DFT results

UMg3Ir4 (P4/mmm) by DFT (r2SCAN) => largest atomic moment 0.71 μB, magnetisation 0.05 T, size of the spin polarisation at Fermi level 28 %, lead of parallel spins over the best other order 16 meV per magnetic atom
CdZnS₂ (cadmium zinc sulfide) (P-4m2, tetragonal) by hybrid DFT (HSE06) => calculated least direct gap 2.58 eV
NiZnGa intermetallic (P6₃/mmc, hexagonal) by linear response in r2SCAN => electron-phonon coupling λ in r2SCAN 0.32
In₃Se₂Te₂ (C2/m, monoclinic), wavelength: 633, thickness: 10 by r2SCAN+rVV10 => least plasma energy over polarisations 2.53 eV, ratio of the second-greatest to the greatest of the three principal plasma energies 0.97, reflectance at 633 nm 33 %, plasmonic quality −ε1/ε2 at 633 nm 0.00, lightness L* 64, redness a* 3
CaGeMg₃N₄ (Cm, monoclinic), (001) facet by DFT (r2SCAN) => surface energy 1.50 J/m2
RhSbS (P213) by r2SCAN+D4 => volume 18.4 Å³/atom
BiNiSe (bismuth nickel selenide) (F-43m, cubic) by r2SCAN+rVV10 => energy of formation 0.02 eV/atom
SrCaPt (P21/c) by DFT (r2SCAN) => ratio of the second-greatest to the greatest of the three principal plasma energies 0.86, share of sunlight that a flat surface absorbs 45 %, transmittance of daylight through a film 10 nm thick 49 %, plasmonic quality −ε1/ε2 at 633 nm 0.55, reflectance at 633 nm 55 %, contrast of the reflectance between polarisations at 633 nm 8 points